Q: What does DFT (r2SCAN) give for Mg on Si's site at the Si core of the basal 90° Shockley partial in hexagonal C1 Si1 in P6₃mc, #186 (4H polytype, Burgers vector 1/3⟨1-100⟩, line along ⟨11-20⟩, glide plane (0001), core structure: glide set, with the double-period reconstruction, one defect per 12.3 Å of line) (remark: this method missed its lab check in Si)?
A: The defect–dislocation binding energy at EF = EV + 0.48 eV, positive for attraction is 2.92 eV and the defect–dislocation binding energy at EF = EV + 2.4 eV, positive for attraction is 1.23 eV.